* CuAu-ordered GaAs0.5Sb0.5, +3% (001) biaxial strain: PBE+D3(BJ) energy relative to the unstrained cell 13.17 meV/atom, mean in-plane stress, positive in tension 2.454 GPa
* Ba4Hf3ZrO10S2 in P4mm, +2% biaxial strain in the (001) plane, other dimensions held: MACE-MPA-0 (machine-learned potential) energy relative to the unstrained cell 13.21 meV/atom, mean in-plane stress, positive in tension 5.943 GPa
* orthorhombic titanium orthosilicate in Pmma, +0.75% (001) biaxial strain: vdW-DF-cx energy relative to the unstrained cell 0.531 meV/atom, mean in-plane stress, positive in tension 0.614 GPa
* β-silicon carbide, +1% biaxial (111) strain at constant perpendicular cell length: LDA energy relative to the unstrained cell 3.809 meV/atom, mean in-plane stress, positive in tension 5.991 GPa
* paraelectric lithium niobate, +0.5% (11-20) biaxial strain: PET-OMat-S (machine-learned potential) energy relative to the unstrained cell 0.520 meV/atom, mean in-plane stress, positive in tension 1.480 GPa
* rhombohedral Ni3PSn2Cl in R3m, -1% uniaxial deformation along [11-20]: PET-OMat-S (machine-learned potential) energy relative to the unstrained cell 0.362 meV/atom, uniaxial stress, positive in tension -0.710 GPa
* SnC in R3m, +1.5% biaxial strain in the (0001) plane: HSE06 (remark: doubtful: it includes the strain energy of another functional's geometry) energy relative to the unstrained cell 18.65 meV/atom
* hexagonal W2Mn3Si (tungsten manganese silicide) in P6_3/mmc, -2.4% uniaxial deformation along [0001]: MACE-MPA-0 (machine-learned potential) energy relative to the unstrained cell 6.070 meV/atom, uniaxial stress, positive in tension -6.635 GPa
* tetragonal InGa2As3 (indium gallium arsenide) in I-4m2, +2.4% biaxial (001) strain at constant perpendicular cell length: GFN1-xTB (tight binding) energy relative to the unstrained cell 10.92 meV/atom, mean in-plane stress, positive in tension 2.799 GPa
* B2 AuZn in Pm-3m, -1.2% (001) biaxial strain: PBEsol (remark: doubtful) energy relative to the unstrained cell 1.292 meV/atom
* orthorhombic MoGeSi in Cmcm, +2% (010) biaxial strain: PET-MAD-S 1.6 (machine-learned potential) energy relative to the unstrained cell 15.52 meV/atom, mean in-plane stress, positive in tension 8.631 GPa
* CdI2-type tin diselenide, +1% (0001) biaxial strain: PET-OMat-S+D3(BJ) (machine-learned potential) energy relative to the unstrained cell 0.852 meV/atom, mean in-plane stress, positive in tension 0.432 GPa
* Ba3HfZr2O9 in Cmmm, +1.2% shear strain between [100] and [001]: PBEsol energy relative to the unstrained cell 0.583 meV/atom, shear stress 1.066 GPa
* monoclinic ordered Ga0.875Al0.125As in Cm, -1% (100) biaxial strain: PET-OMAD-S (machine-learned potential) energy relative to the unstrained cell 2.108 meV/atom, mean in-plane stress, positive in tension -1.507 GPa
* α2-trititanium aluminide, sheared by +1.2% between the [0001] and [1-100] axes: LDA energy relative to the unstrained cell 0.385 meV/atom, shear stress 0.729 GPa
* trigonal intermetallic Sn4CuAu3 in P-3m1, -2% (0001) biaxial strain: PET-OMat-S (machine-learned potential) energy relative to the unstrained cell 5.991 meV/atom, mean in-plane stress, positive in tension -2.032 GPa